Calculated properties

Crystal; Case; Functional; Remark; Formation energy [eV]
CaSb2F12; neutral F-site vacancy (site 1 of 6) in a sheet, 30-atom cell, from the pure elements; r²SCAN; doubtful: it includes the strain energy of another functional's geometry; 3.98